Cu<sub>2</sub>MgO<sub>4</sub> [R-3m]
functional: r2SCAN
calculated energy gap: 0.8 eV

Nb<sub>2</sub>In<sub>2</sub>Pb<sub>13</sub>S<sub>3</sub> [P-6m2]
functional: r2SCAN
ρ<sub>calc</sub>: 9.80 g/cm3
decomposition energy ΔE<sub>d</sub> (compound minus competing phases): 30 meV/atom
atomization energy per atom: 3.46 eV per atom
Fermi-level density of states: 0.41 per eV per atom